crystal & theory & remark & relative energy vs. the P3221 polymorph [meV per atom] \\
\hline
wurtzite HgS & r2SCAN meta-GGA & doubtful: it includes the strain energy of another functional's geometry & 19.22 \\